Computed values

r²SCAN+rVV10 predicts that AuSb2Sn2 (Pbam, No. 55) has a Vzz at the Sn nucleus of -8.49 ×10²¹ V/m², an electric field gradient asymmetry η at the tin nucleus of 0.34, a Vzz at the Sb nucleus of -7.29 ×10²¹ V/m², an electric field gradient asymmetry η at the antimony nucleus of 0.18, a modulus of the antimony nuclear quadrupole coupling e²Qq/h of 95.7 MHz and a highest Sb NQR frequency of 28.5 MHz.
r²SCAN+U shifted to the HSE06 gap gives CsSrUCl6 (P-31c) a lowest photon energy with direct absorption coefficient α_dir ≥ 1 μm⁻¹ of 3.31 eV, a calculated offset of the absorption onset above the band gap of 0.01 eV, a lowest photon energy with direct absorption coefficient α_dir ≥ 10 μm⁻¹ of 3.64 eV, a 589 nm absorption coefficient due to k-conserving transitions of 0.00 per μm and a maximum theoretical PV efficiency for a 0.5-micrometer-thick absorber (direct absorption only) of 1.6 %.
r²SCAN predicts that Sc3MgRh (C2/m) has a number of interstitial electrons per formula unit of 0.13.
r²SCAN predicts that Sr2Pt4GeSi3 (P-4m2) has a n(Pt 5d) per atom summed over filled states of 9.0, an EF-referenced center of mass of the occupied Pt 5d partial DOS of -4.06 eV, a n(Ge 4s) per atom summed over filled states of 1.5, an EF-referenced center of mass of the occupied Ge 4s partial DOS of -9.06 eV, a n(Ge 4p) per atom summed over filled states of 3.0 and an EF-referenced center of mass of the occupied Ge 4p partial DOS of -3.70 eV.